Computed values

| Compound | Space group | Case | observed | Theory | Binding energy Eb of the lowest-energy direct exciton [eV] | n_BSE(589 nm) |
|---|---|---|---|---|---|---|
| O5Ta2 | Cmmm, orthorhombic | initially P2/m | O5Ta2 (phase not stated): refractive index = 2.28 (at 400 nm) | HSE06+BSE | 0.505 | 2.347 |